Task: estimate the rVV10 result for Au2N2C2SO (space group Pm) (+3% biaxial strain in the (001) plane).
Answer: atomic volume 18.5 Å3/atom

Q: What does HSE06 give for NbCu2Pt (space group P4/mmm)?
A: The N(E) within ~0.2 eV of E_F is 0.755 states/eV per atom and the average v_F is 4.619 10⁵ m/s.

Q: What does HSE12 give for Ir2In2B (space group Immm)?
A: The N(E) within ~0.2 eV of E_F is 0.250 states/eV per atom.

Task: estimate the rVV10 result for Zr3S3SeTe2 (space group Cm).
Answer: formation energy per atom -1.20 eV per atom